First-principles data

When a neutral Rb vacancy in Rb2LiTiCl6 in P-3m1 (30-atom cell, from the pure elements) is calculated with MACE-MPA-0+D3(BJ) (machine-learned potential), the E_f is 2.97 eV. We ran TM on Cd substituting for Mg (13-fold site) in Mg3Sc4Cu in P4/mmm (1 in 12) and found that its mean density of states in a window of roughly ±0.4 eV centred on E_F is 1.003 states/eV per atom. When a neutral missing selenium atom (next to 2 Mn and 1 Sn) in MnSnSe4 in C2/m (36-atom supercell, elemental reference states) is calculated with r2SCAN+rVV10, the E_f is 0.87 eV. When chlorine on the sulfur site (site 1 of 2) in HgZn5S4Te2 in R3 (site fraction 1/8) is calculated with PBEsol (remark: doubtful: the moment doesn't fit the electron count, so bands are partly filled on this k-mesh), the calculated largest energy gap near the Fermi level is 0.358 eV and the calculated highest occupied to lowest unoccupied eigenvalue gap is 0.000 eV. When LaZnIn in P31m is calculated with vdW-DF3-opt1, the mean density of states in a window of roughly ±0.4 eV centred on E_F is 0.692 states/eV per atom. When neutral rhodium on the gallium site in Sc2Rh4ZnGa in P4/mmm (periodic cell with 32 atoms) is calculated with r2SCAN+SOC, the mean density of states in a window of roughly ±0.4 eV centred on E_F is 0.486 states/eV per atom. When TiNbCo2Si2 in Cm is calculated with MACE-MPA-0 (machine-learned potential), the mixing enthalpy with respect to R-3m NbCoSi and R-3m TiCoSi is 13.67 meV atom⁻¹. When Bi2Te3-type In2Te3 in R-3m is calculated with r2SCAN+D3(BJ), the mean density of states in a window of roughly ±0.4 eV centred on E_F is 0.294 states/eV per atom. We ran r2SCAN+SOC on platinum on the iridium site (6-fold site) in Ir3Ni5Si8 in Cm (site fraction 1/6) (remark: doubtful: it includes the strain energy of another functional's geometry) and found that its substitution energy is 0.21 eV. We ran PBEsol on cesium on the barium site in scheelite-type BaWO4 (site fraction 1/4) and found that its substitution energy is 5.71 eV. We ran r2SCAN on a (111)-oriented Zr3Sn surface in Pm-3m (15.3 Å slab) and found that its specific surface energy is 1.45 J m⁻². We ran PBEsol on TiGa2 in I4_1/amd and found that its mean density of states in a window of roughly ±0.4 eV centred on E_F is 0.413 states/eV per atom. When Li2BaSrSb2 in P-3m1 is calculated with r2SCAN, the unit-cell parameter a is 4.867 Å and the c is 8.788 Å. When antimony on the lead site (site 1 of 3) in SrPb3Ti4O12 in Amm2 (site fraction 1/6) is calculated with PBEsol+U (remark: doubtful: the moment doesn't fit the electron count, so bands are partly filled on this k-mesh), the net spin magnetization integrated over the cell is 0.779 Bohr magnetons and the maximum local spin moment is 0.227 Bohr magnetons. We ran r2SCAN on titanium on the vanadium site (9-fold site) in MgV4O10 in Amm2 (site fraction 1/12) and found that its unit-cell parameter a is 11.22 Å, its unit cell dimension b is 3.601 Å, its c is 10.03 Å, its d_avg (doped site to nearest atom) is 1.680 Å and its relative change in mean atomic volume is 0.376 %. We ran r2SCAN+D3(BJ) on TiSnS2Se2 in C2/m and found that its average volume per atom is 23.2 Å^3/atom. When BaCuZnAl in R3m is calculated with N12, the mean density of states in a window of roughly ±0.4 eV centred on E_F is 0.531 states/eV per atom. We ran rev-vdW-DF2 on tellurium on the phosphorus site in As5P in Aem2 (site fraction 1/6) and found that its unit-cell parameter a is 13.00 Å, its unit cell dimension b is 3.733 Å, its c is 11.06 Å, its average nearest-neighbor distance at the 3-coordinate dopant site is 2.743 Å and its relative change in mean atomic volume is 0.739 %. We ran HSE06 on the (101) surface of CaSc4Ni5 in P4/mmm (12.4 Å film) and found that its mean density of states in a window of roughly ±0.2 eV centred on E_F is 0.503 states/eV per atom. When neutral hafnium on the germanium site in HfGe3Si2N8 in R3m (28-atom supercell, elemental reference states) is calculated with optB88-vdW (remark: doubtful: it includes the strain energy of another functional's geometry), the E_f is -3.04 eV. When a slab cut parallel to the (100) plane of La3Ir (film thickness ~11 Å) is calculated with r2SCAN, the calculated bandgap energy is 0.00 eV. When a (100)-oriented Ti2WB2 surface in P4/mbm (6.0 Å slab) is calculated with r2SCAN+D3(BJ)-ATM, the specific surface energy is 3.80 J m⁻². When Hg2NbF6 in P-31m is calculated with BEEF-vdW (remark: doubtful: it includes the strain energy of another functional's geometry), the E_form is -2.41 eV/atom. We ran r2SCAN+SOC on a neutral missing carbon atom (next to 1 Mo, 2 Nb and 3 Ta) in Ta4NbMo2C7 in Cm (42-atom supercell, elemental reference states) and found that its E_f is 0.32 eV. We ran HSE06 on a (001)-oriented CaPdCd surface in Pnma (8.4 Å slab) and found that its electron work function is 2.85 eV. When Hf3ZrIn3 in P6_3/m is calculated with MACE-MPA-0 (machine-learned potential) (remark: without LO-TO splitting), the highest-frequency Γ mode without LO–TO splitting is 140 1/cm. We ran HSE06+D3(BJ) on a neutral zirconium interstitial in ordered ZrSnS3.5Se0.5 in Pm (periodic cell with 24 atoms) and found that its calculated largest energy gap near the Fermi level is 0.480 eV and its calculated highest occupied to lowest unoccupied eigenvalue gap is 0.000 eV. When Mo4Pd5Pt3 in C2 is calculated with TPSS (remark: doubtful: it includes the strain energy of another functional's geometry), the E_form is -0.23 eV/atom. We ran PBEsol on a neutral Zr vacancy in Zr2Ru3In in P4/mmm (24-atom cell, from the pure elements) and found that its E_f is 5.50 eV. We ran r2SCAN on VTa2NbC4 in R-3m and found that its E_form is -0.67 eV/atom. We ran PBEsol on Zr4Ti2Ge3 in Amm2 and found that its average volume per atom is 18.7 Å^3/atom. When Sr3PbCu2O4F4 in Amm2 is calculated with HSE06 (remark: doubtful: it includes the strain energy of another functional's geometry), the E_form is -2.35 eV/atom.